[HSE06] cubic In2O3, point defect N_i, charge 0, spin 1/2, about C1 symmetry, nucleus: In with 6 O at 2.12 to 2.34 Å and 1 N at 2.13 Å, 2.13 Å from the atom with the most spin (remark: the isotropic part lacks core polarization): isotropic ¹¹⁵In hyperfine coupling a = -85.7 MHz, axial ¹¹⁵In hyperfine coupling b (A∥ = a + 2b) = -1.59 MHz
[DD-PBE0 on HSE06 geometries] InGaZnO4 (space group P2/m), interstitial F next to interstitial H, Ga and Zn ordered in rows, charge +1, spin 1/2, about C1 symmetry, nucleus: In with 6 O at 2.15 to 2.26 Å, 3.16 Å from the atom with the most spin (remark: a lower, rearranged state exists; the isotropic part lacks core polarization): isotropic ¹¹⁵In hyperfine coupling a = -11.6 MHz, axial ¹¹⁵In hyperfine coupling b (A∥ = a + 2b) = -0.20 MHz